Simulation summary

Br6 Cu1 Rb2 Sb1 (P-3m1), on the lattice of Rb2CuSbCl6 by GGA-PBEsol -> computed band gap Eg 1.3 eV